Compound & System & Method & Remark & QCC C_Q for In-115 [MHz] & Quadrupole asymmetry parameter η \\
\hline
amorphous InGaZnO4 & In atom (with a share of the trapped electrons; neighbours O at 2.10, 2.30 and 2.34 Å; nearest metal In at 2.82 Å; 2.56 Å from the defect) at interstitial H (charge -1; as a hydroxyl; nearest metals In at 2.5 Å, In at 2.5 Å, In at 2.6 Å, Zn at 2.9 Å and Ga at 3.1 Å) & HSE06 on r²SCAN geometries & such values missed their lab check, which had only other elements; a learned potential made the glass; metals trap two of the electrons, and in HSE06 such forms are almost never as stable as charge +1; includes a lasting rearrangement of the glass & -424 & 0.15 \\